Computed values

When the reaction [C4H9S]* + Mo(C6H6)2 → [C4H9S]Mo(C6H6)* + C6H6 at a full inhibitor layer of butanethiol (bound by BuSH → C4H9S* + ½ H2; 6.1 per nm²) on bare (110) face of tungsten (supercell area 1.48 nm², p$_{gas}$ = 10 Pa) is calculated with transition-state theory on rev-vdW-DF2//r2SCAN+rVV10 (remark: not checked against measurements; from a constrained structure, not a true saddle; with estimated vibrations), the log10 of the rate constant of the reaction from the adsorbed state in s⁻¹ (250 °C) is -77.1.

We ran transition-state theory on ωB97M-V//r2SCAN+rVV10 on the reaction O-H* + Hf(NMe2)4 → O-Hf(NMe2)3* + HNMe2 (Hf(NMe2)4 = tetrakis(dimethylamido)hafnium) at a full inhibitor layer of pinacolborane (bound by HBpin + H* → BC6H12O2* + H2; 3.3 per nm²) on amorphous HfO$_2$ surface bearing 6.7 OH groups per nm² (supercell area 1.19 nm², p$_{gas}$ = 10 Pa) (remark: not checked against measurements; from a constrained structure, not a true saddle; one patch of a glass that a learned potential made; with estimated vibrations) and found that its log10 of the rate constant of the reaction from the adsorbed state in s⁻¹ (250 °C) is -48.5.